- polar dissociation of an isolated Co(CO)(NO)(OH2) molecule to Co(CO)(NO)⁻ and H2O⁺ by electron impact: r2SCAN-D4//ωB97X-D3(BJ) (remark: not checked against measurements) thermochemical threshold energy at 0 K 11.72 eV
- gas-phase ion-pair formation e⁻ + BH2(SiMe3) → BH2⁻ + SiMe3⁺ + e⁻: PBE0-D3(BJ)//ωB97X-D3(BJ) (remark: not checked against measurements; a ground state's spin is unsure) thermochemical threshold energy at 0 K 9.42 eV
- gas-phase dissociative electron attachment e⁻ + SiEtF → SiF⁻ + C2H5: B2GP-PLYP-D3(BJ)//ωB97X-D3(BJ) (remark: not checked against measurements) thermochemical threshold energy at 0 K 2.18 eV
- the gas-phase dissociative electron attachment e⁻ + TeCl3 → TeCl2 + Cl⁻: r2SCAN-D4//ωB97X-D3(BJ) (remark: not checked against measurements) thermochemical threshold energy at 0 K -1.65 eV
- gas-phase reaction e + IrH2Cl → IrHCl + H⁺ + 2e: ωB97M-V//ωB97X-D3(BJ) (remark: not checked against measurements) thermochemical threshold energy at 0 K 16.48 eV
- gas-phase electron-impact dissociative ionization e + GeF3Cl → GeF2Cl⁺ + F + 2e: CCSD(T)//ωB97X-D3(BJ) (remark: not checked against measurements) thermochemical threshold energy at 0 K 14.71 eV
- gas-phase negative ion formation via e⁻ + CCl2Br2 → CClBr2 + Cl⁻: PBE0-D3(BJ)//ωB97X-D3(BJ) (remark: not checked against measurements) thermochemical threshold energy at 0 K -0.73 eV
- gas-phase electron-impact dissociative ionization e + WF4(NH2) → WF3(NH2)⁺ + F + 2e: ωB97M-V//ωB97X-D3(BJ) (remark: not checked against measurements) thermochemical threshold energy at 0 K 13.08 eV
- gas-phase dissociative ionization e⁻ + GaMe(NiPr2) → Ga(NiPr2) + CH3⁺ + 2 e⁻: PBE0-D3(BJ)//ωB97X-D3(BJ) (remark: not checked against measurements) thermochemical threshold energy at 0 K 11.06 eV
- gas-phase reaction e + BCl2(NSi2H6) → BCl(NSi2H6) + Cl⁺ + 2e: r2SCAN-D4//ωB97X-D3(BJ) (remark: not checked against measurements) thermochemical threshold energy at 0 K 18.00 eV
- the gas-phase dissociative electron attachment e⁻ + MoO2Cl(NEtMe) → MoOCl(NEtMe)⁻ + O: ωB97M-V//ωB97X-D3(BJ) (remark: not checked against measurements) thermochemical threshold energy at 0 K 4.85 eV
- gas-phase dissociative ionization e⁻ + SH(NEtMe) → S(NEtMe)⁺ + H + 2 e⁻: r2SCAN-D4//ωB97X-D3(BJ) (remark: not checked against measurements) thermochemical threshold energy at 0 K 10.39 eV
- gas-phase ion-pair formation e⁻ + SiH2(NsBu2) → SiH2⁻ + NsBu2⁺ (rearranged) + e⁻: B2GP-PLYP-D3(BJ)//ωB97X-D3(BJ) (remark: not checked against measurements) thermochemical threshold energy at 0 K 6.42 eV
- ion-pair production in the gas phase (e + ZrH3 → ZrH2⁺ + H⁻ + e): r2SCAN-D4//ωB97X-D3(BJ) (remark: not checked against measurements) thermochemical threshold energy at 0 K 9.44 eV
- gas-phase ion-pair formation e⁻ + BiMe → Bi⁺ + CH3⁻ + e⁻: r2SCAN-D4//ωB97X-D3(BJ) (remark: not checked against measurements; an atom's spin-orbit lowering may be too small) thermochemical threshold energy at 0 K 9.27 eV
- gas-phase negative ion formation via e⁻ + GeBrI3 → GeBrI2 + I⁻: PBE0-D3(BJ)//ωB97X-D3(BJ) (remark: not checked against measurements) thermochemical threshold energy at 0 K -0.65 eV
- gas-phase dissociative ionization e⁻ + Rh(Me-amd)(C2H4)2 → Rh(C2H4)2 + Me-amd⁺ (rearranged) + 2 e⁻, Me-amd: N,N'-dimethylacetamidinato: ωB97M-V//ωB97X-D3(BJ) (remark: not checked against measurements) thermochemical threshold energy at 0 K 11.33 eV
- gas-phase dissociative electron attachment e⁻ + RuCp(SiH3)(CO) → Ru(SiH3)(CO) + Cp⁻: r2SCAN-D4//ωB97X-D3(BJ) (remark: not checked against measurements) thermochemical threshold energy at 0 K 2.43 eV
- the gas-phase ion-pair formation e⁻ + Ta(NtBu)(NMe2)3 → Ta(NMe2)3⁺ + NtBu⁻ + e⁻: PBE0-D3(BJ)//ωB97X-D3(BJ) (remark: not checked against measurements) thermochemical threshold energy at 0 K 10.73 eV
- the gas-phase dissociative ionization e⁻ + AlCl3(PH3) → AlCl3 + PH3⁺ + 2 e⁻: ωB97M-V//ωB97X-D3(BJ) (remark: not checked against measurements) thermochemical threshold energy at 0 K 10.58 eV
- ion-pair production in the gas phase (e + CuClBr → CuCl⁺ + Br⁻ + e): r2SCAN-D4//ωB97X-D3(BJ) (remark: not checked against measurements) thermochemical threshold energy at 0 K 9.29 eV
- ion-pair production in the gas phase (e + Si2H4 → Si2H3⁺ + H⁻ + e), parent molecule: disilene: B2GP-PLYP-D3(BJ)//ωB97X-D3(BJ) (remark: not checked against measurements) thermochemical threshold energy at 0 K 10.25 eV
- gas-phase dissociative electron attachment e⁻ + GeCl2(NMe2) → GeCl(NMe2) + Cl⁻: ωB97M-V//ωB97X-D3(BJ) (remark: not checked against measurements) thermochemical threshold energy at 0 K -1.64 eV
- gas-phase NH2⁺ formation via e⁻ + ZrCl(NH2) → ZrCl + NH2⁺ + 2e⁻: PBE0-D3(BJ)//ωB97X-D3(BJ) (remark: not checked against measurements; a ground state's spin is unsure) thermochemical threshold energy at 0 K 15.44 eV
- gas-phase ion-pair formation e⁻ + HNMe2 → NMe2⁺ + H⁻ + e⁻, parent molecule: dimethylamine: B2GP-PLYP-D3(BJ)//ωB97X-D3(BJ) (remark: not checked against measurements; a ground state's spin is unsure; the ion is taken intact, though it has a lower isomer) thermochemical threshold energy at 0 K 12.17 eV
- gas-phase dissociative electron attachment e⁻ + SeMe(CF3) → SeMe⁻ + CF3: PBE0-D3(BJ)//ωB97X-D3(BJ) (remark: not checked against measurements) thermochemical threshold energy at 0 K 1.02 eV
- the gas-phase dissociative electron attachment e⁻ + CF3CF=CH2 → CH2CFCF2 + F⁻, parent molecule: 2,3,3,3-tetrafluoropropene: ωB97M-V//ωB97X-D3(BJ) (remark: not checked against measurements) thermochemical threshold energy at 0 K 1.67 eV
- gas-phase negative ion formation via e⁻ + CHFBrI → CHFI + Br⁻: r2SCAN-D4//ωB97X-D3(BJ) (remark: not checked against measurements) thermochemical threshold energy at 0 K -0.69 eV
- gas-phase reaction e + SnOCl → SnCl + O⁺ + 2e: B2GP-PLYP-D3(BJ)//ωB97X-D3(BJ) (remark: not checked against measurements) thermochemical threshold energy at 0 K 16.94 eV
- dissociative electron attachment to gas-phase InClI2 yielding InClI⁻ + I: CCSD(T)//ωB97X-D3(BJ) (remark: not checked against measurements) thermochemical threshold energy at 0 K -0.77 eV
- formation of the HOCH2CH2O⁺/H⁻ ion pair (cation rearranged) in electron collisions with free HOCH2CH2OH molecules, parent molecule: ethylene glycol: ωB97M-V//ωB97X-D3(BJ) (remark: not checked against measurements) thermochemical threshold energy at 0 K 10.06 eV
- ion-pair production in the gas phase (e + GaFI → GaI⁺ + F⁻ + e): CCSD(T)//ωB97X-D3(BJ) (remark: not checked against measurements) thermochemical threshold energy at 0 K 9.02 eV